## ordered Ba0.5Sr0.5Te (R-3m)
DFT-HSE06 results
calculated band gap: 2.32 eV

## La3Ru4Si12 (Cmce)
DFT-r2SCAN results
nearest neighbours (Ru–Si): 2.38 Å
nearest neighbours (La–Si): 3.04 Å